Calculated properties

| formula | symmetry | theory | formation enthalpy [eV/atom] |
|---|---|---|---|
| LaWO₅ | P-1 | r2SCAN+rVV10 | -2.80 |
| WNiRu | Pmn2₁ | r²SCAN | -0.03 |
| ZnPdV2O6 | P1 | r2SCAN+U | -1.93 |
| Sr₂LaScO₅ | C2/c | r²SCAN | -3.41 |